Simulation summary

RPBE//rev-vdW-DF2 gives Ni(CO)4 adsorbed on the Si-terminated NiSi2(111) surface precovered with 15.6 Si atoms/nm² (in-plane cell area 1.15 nm²) (remark: the same calculation in rev-vdW-DF2 missed its lab check on clean surfaces) an adsorption energy, with more negative values meaning stronger binding of 0.18 eV and a ΔE_ads relative to the clean surface (positive = weaker adsorption) of -0.02 eV.